Cr2TaNb2N5 (P1) by hybrid DFT (HSE06) => computed band gap 0.00 eV
PbHgZnTe₃ (I4mm, no. 107) by DFT (r2SCAN) => density of states within about 0.2 eV of the Fermi level 0.482 states/eV per atom
SrLaInO₄ (I4mm, no. 107) by TPSS => hole mass (harmonic mean over directions) 0.754 m_e
Co₃Al₄ (I4/mmm, no. 139), +1.5% biaxial strain in the (001) plane by MEAM (force field) (remark: doubtful: it relaxed to a cell whose proportions differ from the given one's by over 8%) => volume 12.8 Å³/atom
Cs₃Na₃Sb₂ (P3m1, no. 156) by DFT-LDA (remark: doubtful: the gap is so narrow that the bands may be crossed or inverted) => computed smallest direct gap 0.050 eV
AgLuTe₂ (R-3m, no. 166) by hybrid DFT (HSE06) => computed smallest direct gap 2.543 eV, hole mass (harmonic mean over directions) 0.236 m_e
FePtPdNi (P2/m, no. 10) by r2SCAN+rVV10 (remark: doubtful: it includes the strain energy of another functional's geometry) => formation energy -0.12 eV/atom
CaN₆ (P2₁/m, no. 11) by hybrid DFT (HSE06) => computed band gap 4.72 eV